Computed values

[r2SCAN meta-GGA] CaIn5Pd in P4/mmm, #123, neutral palladium vacancy, 28-atom cell, from the pure elements: energy of formation = 1.89 eV
[DFT (PBEsol)] Fe5Ir in Cmmm, #65: net spin moment = 2.14 μB/atom
[r2SCAN meta-GGA] FePt2W(110) slab in P4/mmm, #123, 3.8 Å film: average nearest-neighbour interatomic distance = 2.584 Å, extent of the slab's atomic coordinates along the surface normal = 1.903 Å, minimum interatomic distance = 2.530 Å
[r2SCAN meta-GGA] ordered W0.5Mo0.5Ge2 in Cmmm, #65: ΔH_f = 0.01 eV/atom
[r2SCAN meta-GGA] ordered Mg0.5Zn0.5S0.5Se0.5 in Pm, #6, bromine dopant on a selenium site (site 3 of 4), 25% Br: calculated largest energy gap near the Fermi level = 2.263 eV, calculated energy separation between the highest filled and lowest empty states = 0.000 eV
[SOGGA11] WTiMo2S8 in Imm2, neutral W-on-Mo antisite, 24-atom cell, from the pure elements (remark: doubtful: it includes the strain energy of another functional's geometry): energy of formation = 0.15 eV
[GLLB-SC] CdHgMg4S4Se2 in Pm, #6: directional harmonic mean hole mass ⟨1/m_h*⟩⁻¹ = 0.454 m₀
[DFT (PBEsol)] Fe4Pd3Pt in Pmma, #51: a-axis length = 8.647 Å, b-axis lattice constant = 5.362 Å, unit-cell parameter c = 4.574 Å
[r²SCAN+SOC] W3Al8 in C2/m: volume per atom = 14.9 Å3/atom
[r²SCAN+D3(BJ)] GeHfO4 in P4/nbm, #125, neutral germanium vacancy, 48-atom cell: M_tot per cell = 0.000 μB, highest spin moment of any atom = 0.000 μB
[DFT (PBEsol)] C7Hf5Ta2 in P-1, #2, neutral hafnium on the tantalum site, 28-atom cell, from the pure elements (remark: doubtful: it relaxed to a cell whose proportions differ from the given one's by over 8%): energy of formation = -0.53 eV
[HISS+SOC] Ta2NbP3, (10-10) film, about 10 Å thick ({11-20} on the underlying hexagonal axes), with Mo for the outermost Ta: electron work function = 4.29 eV
[DFT (PBEsol)] SnGe11 in R3, N substituting for Ge (site 2 of 7), 1 in 44: density of states N(E) averaged over approximately E_F ± 0.4 eV = 0.128 states/eV per atom
[r²SCAN+SOC] AuIr2Mg3Y3(10-10) slab in P-62m, #189, 12.7 Å film: electron work function = 2.93 eV
[DFT-LDA] Ga2HfY2 in P4/mbm, #127: calculated band-gap energy = 0.00 eV
[PBEsol+DMFT] Co3Ni2(0001) slab in R-3m, #166, 10.0 Å film: maximum long-time d-shell magnetic moment in the paramagnetic phase = 0.880 μB, largest unscreened (instantaneous) d-shell local moment = 1.642 μB, quasi-particle mass in units of the bare band mass = 2.487